DFT results

CrCo2PdN [P4/mmm, tetragonal] / hybrid DFT (HSE06) (remark: doubtful: it includes the strain energy of another functional's geometry) / formation energy from the elements -0.17 eV per atom
NbCrB2 [Amm2] / OFR2 / formation energy from the elements -0.57 eV per atom